First-principles data

crystal, space group, case, functional, remark, result
gas-phase dipolar dissociation e⁻ + HfF4(C2H4) → HfF4⁻ + C2H4⁺ + e⁻, -, -, PBE0-D3(BJ)//ωB97X-D3(BJ), not checked against measurements, thermochemical onset at 0 K 10.13 eV
"Rh–Hf pair (neutral atoms, isolated)", -, "lowest electronic state found, positive if the Hf end is positive", scalar-relativistic r2SCAN, -, electric dipole moment μ(r = 1.4 Å) 0.52 D; electric dipole moment μ(r = 1.5 Å) 0.70 D; electric dipole moment μ(r = 1.6 Å) 1.10 D; electric dipole moment μ(r = 1.8 Å) 1.86 D; electric dipole moment μ(r = 2 Å) 2.31 D
Ni2Al3, P-3m1, "randomly distributed O interstitials, 6.0 per 100 lattice sites, begun on the site that a DFT search chose", r2SCAN on PBEsol geometries, the interstitials may not be on their most stable site; many interstitials left their starting site; not fully relaxed, rough proportion of the projected density of states (PDOS) at the Fermi energy due to aluminum 15 %; rough proportion of the projected density of states (PDOS) at the Fermi energy due to nickel 82 %; rough proportion of the projected density of states (PDOS) at the Fermi energy due to oxygen 3 %
elemental ruthenium, P63/mmc, "[1-100]-oriented open step edge on the (0001) face, unreconstructed, one layer high, from the vicinal (11-26) surface with terraces 4.0 Å wide, mean of two alternating steps", LDA on rescaled PBEsol geometries, such dipoles came out smaller than the few measured ones, step dipole per period along the edge (positive values lower the work function) 0.351 D